Computed values

Formula & Space group & System & Method & Remark & Result \\
\hline
gas-phase dissociation FeCpEt(CO) → FeCpEt + CO & - & - & r²SCAN-D4//ωB97X-D3(BJ) & not checked against measurements; a ground state's spin is unsure & BDE(0 K) 1.76 eV \\
hexagonal CSi & P6$_{3}$mc & Se_Si at the (0001) double Shockley stacking fault (2SSF) of type (6,2), polytype 4H, Zhdanov sequence running towards the Si face, q = 0, referenced to its cubic (k) site in the bulk & HSE06 on r²SCAN geometries (VASP) & not checked against measurements; a lower structure may be missing & E$_{site}$ (cubic stacking, 0.9 Å from the fault midplane toward the anion face) 0.040 eV; segregation energy in a cubic-stacked layer 1.6 Å from the fault centre towards the cation face 0.026 eV \\
amorphous InGaZnO_x (In/Ga/Zn molar ratio 4/2/3) & - & O atom (bonded to 1 In and 2 Zn at 1.90 to 1.98 Å), defect-free, melt-quenched sample 2 & HSE06 on r²SCAN geometries & such values missed their lab check; a learned potential made the glass & ¹⁷O QCC (C_Q) 5.23 MHz \\
gas-phase reaction Al(CH3)3 + Si(OCH3)(OSiH3)3 → Al(CH3O)(CH3)2 + Si(CH3)(OSiH3)3 & - & second reactant: a molecular model of a methoxy group; surface modeled: silica & ωB97X-D3(BJ) & - & Al-O distance (new bond, first product) 1.70 Å; Mayer bond order of the new Al-O bond in the first product 1.14; partial atomic charge (Hirshfeld) on Al in product 1 0.62 e; Si–C internuclear separation for the new bond in the second-listed product 1.84 Å; MBO of the newly formed Si–C bond in product 2 1.22; Hirshfeld charge of the reaction-site Si atom in the second product 0.57 e \\
TiC(100) (clean surface) & - & reaction BuSH → SBu* + H* (by S-H scission; BuSH = butanethiol), supercell area 1.21 nm², p$_{gas}$ = 10 Pa & transition-state theory on optB88-vdW//r²SCAN+rVV10 & r2SCAN+rVV10 missed its lab check on sticking probabilities & Arrhenius parameter E$_{a}$ for the rate constant from the adsorbed state at 250 °C 0.26 eV; lg(k/s⁻¹) for the reaction starting from the adsorbed state, 250 °C 10.1; log10(k$_{rev}$/s⁻¹) at 250 °C 6.0; log10 of the one-way (forward) rate per site in s⁻¹ at 250 °C, with no reverse reaction 4.4 \\
the gas-phase reaction Br2 → 2 Br & - & - & ωB97M(2)//PBE0-D3(BJ) & not checked against measurements & reaction enthalpy at 298 K 183.0 kJ/mol \\
gas-phase dissociative ionization e⁻ + GeF4(NCMe) → GeF3(NCMe)⁺ + F + 2 e⁻ & - & NCMe: acetonitrile & PBE0-D3(BJ)//ωB97X-D3(BJ) & not checked against measurements & thermochemical reaction threshold ΔE(0 K) 11.82 eV \\
an isolated pair of neutral Sr and Ba atoms & - & lowest electronic state found, classical scattering by the repulsive part of the potential, Ba striking Sr at rest, by laboratory energy & scalar-relativistic r²SCAN & not checked against measurements & nuclear contribution to the stopping cross section at 257 eV 741 eV Å²; nuclear contribution to the stopping cross section at 770 eV 1330 eV Å²; nuclear contribution to the stopping cross section at 2567 eV 2330 eV Å²; nuclear contribution to the stopping cross section at 7702 eV 3710 eV Å² \\